DFT results

formula  symmetry  theory  film's extinction coefficient k at 365 nm  film's refractive index n at 365 nm
Hf3ZrC4  Pm-3m  r²SCAN, with independent particles  1.76  2.60
La2GdSi2  P4/mbm  r²SCAN, with independent particles  2.22  2.34
palladium telluride (Pd13Te2)  P-1  r²SCAN, with independent particles  2.68  1.63
TiNb2C3  P-3m1  r²SCAN, with independent particles  2.54  3.86